Calculated properties

| Formula | System | Theory | Remark | Result |
|---|---|---|---|---|
| O vacancy with added 2 H near the interface of SiO2 on Si0.75Ge0.25(001) strained to Si | 0.3 Å deep in Si<sub>0.75</sub>Ge<sub>0.25</sub>, measured from interface 1 | HISS | one site in one model; a metastable level in HSE06; the same calculation in HSE06 missed its lab check | +2/+1 trap level above the Si<sub>0.75</sub>Ge<sub>0.25</sub> valence band edge 0.40 eV |
| Cu on Si's site near the interface of pseudomorphic Si0.75Ge0.25 on Si(001) | site with 4 bonded Si neighbours, 2.0 Å into Si from interface 1 | HSE06 | one site in one model | 0/-1 trap level above the Si<sub>0.75</sub>Ge<sub>0.25</sub> valence band edge 0.23 eV; conduction band minimum of Si<sub>0.75</sub>Ge<sub>0.25</sub> minus the (0/-1) charge transition level 0.68 eV; thermodynamic transition level ε(0/-1) relative to the Si valence band maximum 0.49 eV; depth of the (0/-1) transition level below the Si conduction band edge 0.63 eV; -1/-2 trap level above the Si<sub>0.75</sub>Ge<sub>0.25</sub> valence band edge 0.69 eV; conduction band minimum of Si<sub>0.75</sub>Ge<sub>0.25</sub> minus the (-1/-2) charge transition level 0.22 eV |